Calculated properties

PET-OMAD-S (machine-learned potential) run on trigonal Al3 As1 N1 P1 (P3m1), uniaxial strain ∥ [1-100]: +2%, transverse dimensions constant finished: E_strain = 2.562 meV/atom, longitudinal stress in uniaxial tension (+) or compression (−) = 2.259 GPa
r²SCAN run on cubic ordered RbMg0.5Cd0.5F3 (Fm-3m), biaxially strained by +2.25% in the (001) plane finished: E_strain = 6.411 meV/atom, mean biaxial stress (tension positive) = 2.887 GPa
r2SCAN+D4 run on tetragonal Ag1 Al1 S4 Si1 (I-4), +1% biaxial strain parallel to (001), zero out-of-plane strain finished: E_strain = 1.224 meV/atom, mean biaxial stress (tension positive) = 0.885 GPa
DFT-LDA run on perovskite potassium tantalum oxide, uniaxial strain ε = +1.5% along [110] finished: E_strain = 2.636 meV/atom, longitudinal stress in uniaxial tension (+) or compression (−) = 4.573 GPa
r²SCAN run on rhombohedral ordered Cd0.75Hg0.25Te (R3m), uniaxial strain ε = +2.25% along [1-100] finished: E_strain = 2.207 meV/atom, longitudinal stress in uniaxial tension (+) or compression (−) = 0.906 GPa
r²SCAN run on rhombohedral ordered Sn0.125Si0.875 (R3m), biaxially strained by -1% in the (0001) plane finished: E_strain = 2.818 meV/atom, mean biaxial stress (tension positive) = -2.041 GPa
optPBE-vdW run on antiperovskite Ca3SnO (Pm-3m), biaxially strained by +2.25% in the (110) plane finished: E_strain = 8.673 meV/atom, mean biaxial stress (tension positive) = 2.760 GPa
GGA-PBEsol run on orthorhombic ordered Rb0.5Li0.5Br (Immm), uniaxial strain ∥ [100]: +1.5%, transverse dimensions constant finished: E_strain = 0.622 meV/atom, longitudinal stress in uniaxial tension (+) or compression (−) = 0.429 GPa
PET-OMat-S (machine-learned potential) run on tetragonal ordered AlSb0.5As0.5 (P4/mmm), uniaxial strain ε = -1.2% along [110] finished: E_strain = 1.273 meV/atom, longitudinal stress in uniaxial tension (+) or compression (−) = -1.637 GPa
r²SCAN run on tetragonal B1 Cu2 Ga1 S4 (I-4), uniaxial strain ∥ [100]: +4.5%, transverse dimensions constant finished: E_strain = 14.10 meV/atom, longitudinal stress in uniaxial tension (+) or compression (−) = 5.991 GPa
PET-MAD-S 1.6 (machine-learned potential) run on tetragonal Pb1 Si5 Sn2 (P-42m), uniaxial strain ε = -2.25% along [001] finished: E_strain = 2.524 meV/atom, longitudinal stress in uniaxial tension (+) or compression (−) = -1.361 GPa
r2SCAN+D3(BJ) run on monoclinic zirconium trisulphide (P21/m), biaxially strained by -1.2% in the (001) plane finished: E_strain = 3.039 meV/atom, mean biaxial stress (tension positive) = -1.901 GPa
GFN1-xTB (tight binding) run on Al2PAs (R3m), +2.25% biaxial strain in the (0001) plane finished: E_strain = 9.326 meV/atom, mean biaxial stress (tension positive) = 2.984 GPa
SevenNet-0 (machine-learned potential) run on PtNi4 (I4/m), -1.5% uniaxial strain along [110] finished: E_strain = 0.984 meV/atom, longitudinal stress in uniaxial tension (+) or compression (−) = -1.742 GPa
TM run on zinc-blende ZnSe (F-43m), -2% biaxial strain in the (110) plane finished: E_strain = 8.073 meV/atom, mean biaxial stress (tension positive) = -2.488 GPa
rVV10 run on trigonal Cd1 Sn1 Te2 (P3m1), biaxially strained by +3% in the (0001) plane finished: E_strain = 9.721 meV/atom, mean biaxial stress (tension positive) = 1.331 GPa